First-principles data

compound	symmetry	theory	5 nm particle formation energy from slabs optimized with a machine learning potential rather than DFT [eV/atom]
F6InLiMg	No. 150	r²SCAN, with faces that a learned potential relaxed and DFT didn't	-3.166
BaFe3Si3	No. 176	r²SCAN, with faces that a learned potential relaxed and DFT didn't	0.090
As10Cs3Ga13	No. 148	r²SCAN, with faces that a learned potential relaxed and DFT didn't	-0.279
Cs2Mg2O12PtSb2Ti	No. 2	r²SCAN, with faces that a learned potential relaxed and DFT didn't	-1.944